| compound | system | functional | remark | result |
|---|---|---|---|---|
| Ru(0001)-(2×2) with 0.25 ML of O in hcp sites | O atom (bonded to O, and to 2 Ru of the surface) of intact adsorbed O2, coverage 0.99 per nm² | RPBE ΔSCF on r²SCAN+rVV10 geometries | at best metastable, as a reacted form is lower | core-level O 1s binding energy (from the Fermi level, calibrated to one measured line) 531.24 eV |
| bare α-Al2O3(0001) | surface O atom (bonded to 2 Al, and to Hf of the adsorbate; 0.1 Å above the adsorbate-free surface's top heavy atom) beside the adsorbed product of the step HfCl4 → HfCl3* + Cl*, coverage 0.73 per nm² | HSE06 ΔSCF on r²SCAN+rVV10 geometries | its lab check passed, but had no case like this; the product may have lower forms | core-level O 1s binding energy (from the vacuum level of the adsorbate-free surface, calibrated to one measured line) 535.24 eV; core-level O 1s binding-energy shift (relative to the substrate's own line) 0.01 eV |
| α-cristobalite SiO2(101) with 4.9 single silanols per nm² | surface O atom (bonded to Si, and to Hf of the adsorbate; 0.3 Å below the adsorbate-free surface's top heavy atom) beside the adsorbed product of the step O-H* + HfI4 → O-HfI3* + HI, coverage 0.61 per nm² | HSE06 ΔSCF on r²SCAN+rVV10 geometries | its lab check passed, but had no case like this; the product may have lower forms | core-level O 1s binding energy (from the vacuum level of the adsorbate-free surface, calibrated to one measured line) 537.11 eV; core-level O 1s binding-energy shift (relative to the substrate's own line) -0.84 eV |
| amorphous InGaZnO4 with a surface OH density of 6.9 nm⁻² | surface O atom (bonded to H and In, and to Ga of the adsorbate; donating an H bond to O; 0.1 Å above the adsorbate-free surface's top heavy atom) beside reacted GaCl3 (split into Cl2Ga (on O) and Cl (on Zn)), coverage 0.86 per nm² | PBEsol ΔSCF on r²SCAN+rVV10 geometries | its lab check passed, but had no case like this; one small patch, and a learned potential made the glass; the surface is metastable, as it has a lower form; other products may be lower | core-level O 1s binding energy (from the vacuum level of the adsorbate-free surface, calibrated to one measured line) 537.27 eV; core-level O 1s binding-energy shift (relative to the substrate's own line) 2.62 eV |
| monoclinic HfO2(010) between TiN(001) electrodes with 3.7 more O per nm² | O atom (bonded to 1 Ti at 1.98 Å and 2 Hf at 2.05 to 2.20 Å; 2.0 Å into the monoclinic HfO2(010) from the electrode's outer plane) in a stack | LAK ΔSCF on r²SCAN geometries | atoms' shifts narrowly missed their lab check; one small model of the interface; the oxide's binding energies are probably too high | core-level O 1s binding energy (from the Fermi level, calibrated to one measured line) 530.44 eV |
| amorphous HfO2 with a surface OH density of 6.7 nm⁻² | O atom (bonded to C, and to Hf of the surface; accepting an H bond from O) of intact adsorbed acetylacetone (enol), coverage 0.84 per nm² | PBEsol ΔSCF on r²SCAN+rVV10 geometries | its lab check passed, but had no case like this; one small patch, and a learned potential made the glass | core-level O 1s binding energy (from the vacuum level of the adsorbate-free surface, calibrated to one measured line) 536.92 eV; core-level O 1s binding-energy shift (relative to the substrate's own line) 2.41 eV |
| hydroxylated rutile SnO2(110), with 4.7 terminal OH and 4.7 bridging OH per nm² | O atom (in ClMoO2; bonded to Mo; accepting an H bond from O; one of 2 alike) of the adsorbed product of the step O-H* + MoO2Cl2 → O-MoO2Cl* + HCl, coverage 0.78 per nm² | HSE06 ΔSCF on r²SCAN+rVV10 geometries | its lab check passed, but had no case like this; the product may have lower forms | core-level O 1s binding energy (from the vacuum level of the adsorbate-free surface, calibrated to one measured line) 536.02 eV; core-level O 1s binding-energy shift (relative to the substrate's own line) -0.01 eV |
| pristine NiAl (110) facet | O atom (bonded to C, and to Al of the surface) of intact adsorbed EtCOOH, coverage 1.08 per nm² | RPBE ΔSCF on r²SCAN+rVV10 geometries | its lab check passed, but had no case like this | core-level O 1s binding energy (from the Fermi level, calibrated to one measured line) 532.62 eV |
| monoclinic HfO2(010) between W(110) electrodes | O atom (bonded to 1 W at 1.97 Å and 2 Hf at 2.02 to 2.07 Å; 2.0 Å into the monoclinic HfO2(010) from the electrode's outer plane) in a stack | r²SCAN ΔSCF | atoms' shifts narrowly missed their lab check; one small model of the interface; the oxide's binding energies are probably too high | core-level O 1s binding energy (from the Fermi level, calibrated to one measured line) 530.50 eV |
| pristine RuAl (110) facet | O atom (in CO; bonded to C) of reacted Cr(CO)6 (split into C5CrO5 (on Al and Ru) and CO (on Al and Ru)), coverage 1.00 per nm² | PBEsol ΔSCF on r²SCAN+rVV10 geometries | its lab check passed, but had no case like this; other products may be lower | core-level O 1s binding energy (from the Fermi level, calibrated to one measured line) 530.85 eV |
| hydroxylated MgO(111) surface with 13.1 bridging OH groups per nm² | surface O atom (bonded to H and 3 Mg, and to Mg of the adsorbate; donating an H bond to O; 0.3 Å above the adsorbate-free surface's top heavy atom) beside the adsorbed product of the step O-H* + O-Mg(C5H5)* → (O)2Mg* + CpH (earlier: MgCp2 binds at O-H and loses Cp as CpH), coverage 1.09 per nm² | PBEsol ΔSCF on r²SCAN+rVV10 geometries | its lab check passed, but had no case like this; the product may have lower forms | core-level O 1s binding energy (from the vacuum level of the adsorbate-free surface, calibrated to one measured line) 534.84 eV; core-level O 1s binding-energy shift (relative to the substrate's own line) 2.48 eV |
| monoclinic ZrO2(010) between TiN(001) electrodes | O atom (bonded to 2 Zr at 1.96 to 2.24 Å and 1 Ti at 1.98 Å; 2.0 Å into the monoclinic ZrO2(010) from the electrode's outer plane) in a stack | LAK ΔSCF on r²SCAN geometries | atoms' shifts narrowly missed their lab check; one small model of the interface; the stack has a lower, rebuilt form; the stack's own moments are left out; the oxide's binding energies are probably too high | core-level O 1s binding energy (from the Fermi level, calibrated to one measured line) 530.46 eV |